crystal & system & method & remark & result \\
\hline
Gd-doped monoclinic Hf$_{0.5}$Zr$_{0.5}$O$_2$ (P21/c) with Gd on 6.25% of cation sites and charge-compensating vacancies on 1.56% of O sites & in-plane lattice fixed to the polar phase's (001) plane at 0% biaxial strain, most stable orientation of this phase, one Hf$_{15}$Zr$_{15}$Gd$_2$O$_{63}$ special quasirandom structure & r2SCAN+rVV10 & not checked against measurements & pseudocubic lattice parameter, shortest axis 5.058 angstrom; second-longest pseudocubic lattice parameter 5.269 angstrom; longest edge of the pseudocubic cell 5.301 angstrom \\
hydroxylated m-HfO$_2$($\bar{1}$11) slab with 2.3 singly coordinated and 2.3 bridge-bonded OH groups per nm² of surface & surface O atom (bonded to 3 Hf, and to Si of the adsorbate; 1.3 Å below the adsorbate-free surface's top heavy atom) beside the adsorbed product of the step O-H* + SiPh(OMe)3 → O-SiPh(OMe)2* + MeOH, surface coverage 0.76 nm⁻² & PBEsol ΔSCF on r2SCAN+rVV10 geometries & its lab check passed, but had no case like this; the product may have lower forms & BE(O 1s) relative to E$_{vac}$ of the surface prior to adsorption (single-line experimental calibration) 535.70 eV; E$_B$(O 1s) − E$_B$(substrate O 1s) 0.35 eV \\
N substituting for one Si atom at a depth of 1.9 Å in Si-terminated TaSi$_2$(10$\bar{1}$2) & N displaced from the lattice site after relaxation & rev-vdW-DF2 & this method missed its lab check on pure metals & substitution energy of N for Si (N referenced to gas-phase NH$_3$ minus 3/2 H$_2$, Si to solid Si) 1.98 eV; segregation energy ΔE$_{seg}$ referenced to a like site 4.2 Å beneath the surface (negative values favour this site) -0.93 eV \\
4-atom Ni nucleus on a W(110) substrate & most stable isomer not lying flat on the surface & r2SCAN+rVV10 & - & d$_{min}$(Ni-Ni) in the cluster 2.26 angstrom; shortest distance to a surface W atom 2.36 angstrom; total Bader charge of the cluster -1.11 e; net spin magnetisation of the cluster by Hirshfeld partitioning 1.3 Bohr magnetons; energy to detach the cluster from the support with its shape held frozen (positive if bound) 11.09 eV \\
the gas-phase reaction Hf(nPr)(OMe)3 → HfH(OMe)3 + propene & - & transition-state theory on CCSD(T)//PBE0-D3(BJ) & not checked against measurements & log10 of the high-pressure-limit unimolecular rate constant k∞ in s⁻¹ at 200 °C -3.1; log10 of the high-pressure-limit unimolecular rate constant k∞ in s⁻¹ at 300 °C -0.3; log10 of the high-pressure-limit unimolecular rate constant k∞ in s⁻¹ at 400 °C 1.8 \\
amorphous phase of In-Ga-Zn-O with 3:1:2 cation stoichiometry & O atom (bonded to 3 In and 1 Zn at 2.11 to 2.23 Å), quenched structure 3, no defects & r²SCAN & such values missed their lab check; a learned potential made the glass & C_Q (e²qQ/h) of ¹⁷O 2.50 MHz; EFG asymmetry parameter η 0.80 \\
gas-phase addition reaction of MoO$_2$Br$_2$ with N$_2$H$_4$ giving MoO(NH$_2$NH)(OH)Br$_2$ & - & ωB97X-D3(BJ) & - & Mo Hirshfeld charge (product) 0.78 e \\
bare Mo(110) & reaction Hf(NMe2)4 → C8H23HfN4* + H* (by C-H scission; Hf(NMe2)4 = tetrakis(dimethylamido)hafnium) at a full inhibitor layer of (dimethylamino)trimethylsilane (bound by SiMe3(NMe2) → SiC5H14N* + ½ H2; 2.0 per nm²), less one molecule per cell,, 1.54 nm² cell, gas at 10 Pa & transition-state theory on rev-vdW-DF2//r2SCAN+rVV10 & not checked against measurements; assumes that the H is carried off; its electronic state is in doubt; with estimated vibrations & base-10 logarithm of the per-site net rate in s⁻¹ at 150 °C, assuming no competing reactions 4.1; base-10 logarithm of the per-site net rate in s⁻¹ at 250 °C, assuming no competing reactions 4.1; base-10 logarithm of the per-site net rate in s⁻¹ at 350 °C, assuming no competing reactions 4.0 \\